First-principles data

Ta3Pd2 (space group I4/mmm) by r²SCAN+rVV10 -> energy of formation -0.3 eV/atom
alpha-distrontium divanadate (space group P1̄) by r2SCAN -> energy of formation -3.0 eV/atom
IrGa2 (space group Cmcm) by r²SCAN+rVV10 -> energy of formation -0.5 eV/atom
monoclinic Rb₂SbB₃O₈ (space group P2₁/c) by r²SCANh -> energy of formation -2.3 eV/atom
monoclinic ZnIn₂SeS₃ (space group P2/m) by r²SCAN+rVV10 -> energy of formation -0.8 eV/atom
rhombohedral Mg₂Mn₃O₈ (space group R3̄m) by r²SCAN+U -> energy of formation -2.3 eV/atom
defect chalcopyrite HgAl₂Te₄ by r²SCAN+rVV10 -> energy of formation -0.5 eV/atom
monoclinic Cu₂MgSiSeS₃ (space group Cm) by r²SCAN+rVV10 -> energy of formation -0.8 eV/atom
tetragonal Ba₂S₃ (space group I4₁md) by r²SCAN+U+rVV10 -> energy of formation -2.0 eV/atom
hexagonal NaSrAs (space group P6̄2m) by r²SCAN+rVV10 -> energy of formation -1.1 eV/atom
orthorhombic Lu₃Te₄ (space group Cmmm) by r2SCAN -> energy of formation -1.5 eV/atom
β-gallium monoselenide (space group P6₃/mmc) by r²SCAN+rVV10 -> energy of formation -0.7 eV/atom; vs measured: GaSe (phase not stated): formation enthalpy = -38.5 kcal/mol (298 K)
TiS2 (space group P-3m1) by r2SCAN -> energy of formation -1.5 eV/atom; vs measured: formation enthalpy = -407.1 kJ/mol (hexagonal, 298 K)
orthorhombic Nd₂Cu₂Hg (space group Cmmm) by r2SCAN -> energy of formation -0.3 eV/atom
monoclinic SrSn₃Se₄ (space group Pm) by HSEsol -> energy of formation -0.9 eV/atom
monoclinic sodium orthothioborate (Na₃BS₃) (space group C2/c) by r²SCAN+rVV10 -> energy of formation -1.1 eV/atom